PBEsol run on Σ9 (221)[1-10] symmetric tilt GB in fcc Cu with substitutional Sb, one Sb atom per 0.39 nm² of boundary, pulled along its normal at 0 K with the lateral lattice held, 80-site bicrystal 5.1 Å across at its narrowest with boundaries 12 Å apart (remark: not checked against measurements) finished: change in the ideal tensile strength from the clean boundary's = -11.7 %
r2SCAN run on Zr substituting for Al at the Σ5 (210)[001] symmetric tilt grain boundary in CsCl-type NiAl, one Zr atom per 0.37 nm² of boundary, pulled along its normal at 0 K with the lateral lattice held, 88-site bicrystal 5.7 Å across at its narrowest with boundaries 14 Å apart (remark: not checked against measurements; too small to tell from the scatter between runs) finished: change in the ideal tensile strength from the clean boundary's = -0.8 %